Simulation summary

Formula & Space group & Case & measured & Theory & Remark & Result \\
\hline
Cu₂Ga₂STe₃ & C2 & -1% (001) biaxial strain & - & HSE06 & - & calculated minimum direct energy gap 1.497 eV; energy difference ΔE with respect to the unstrained lattice 1.514 meV atom⁻¹; average of the two in-plane principal stresses (tension taken as positive) -0.982 GPa \\
Ag₂AlBTeSe₃ & P1 & - & - & LDA & doubtful: it includes the strain energy of another functional's geometry & ΔHf -0.23 eV atom⁻¹ \\
C15 NdIr₂ & - & - & saturation moment per atom 0.49 μB (cubic Laves) & r²SCAN & - & total magnetic moment per atom 1.01 Bohr magnetons per atom \\
Hf₂Ge & I4/mcm & - & - & LDA & - & ΔHf -0.73 eV atom⁻¹ \\